First-principles data

We ran r²SCAN with semicore states on a Ga atom (bonded to 4 O at 1.83 to 1.89 Å) in amorphous In-Ga-O with In:Ga = 1:1 (defect-free, quenched sample 4) (remark: such values missed their lab check; a learned potential made the glass) and found that its NQCC C_Q for Ga-71 is -20.9 MHz. We ran LAK on r²SCAN geometries on a Ga atom (with a share of the trapped electrons; neighbours O at 1.86, 1.89 and 1.92 Å; nearest metal Zn at 2.69 Å; 1.62 Å from the defect) at an O vacancy (charge 0; the missing O was bonded to 1 Ga and 3 Zn; nearest metals Ga at 1.6 Å, Zn at 1.8 Å, Zn at 1.8 Å, Zn at 3.1 Å and Ga at 3.4 Å) in a-InGaZnO4 (cooling rate 3 K/ps) (remark: such values missed their lab check; a learned potential made the glass; the sign means little, as η is near 1) and found that its NQCC C_Q for Ga-71 is -16.3 MHz and its asymmetry parameter η of the electric field gradient tensor is 0.85.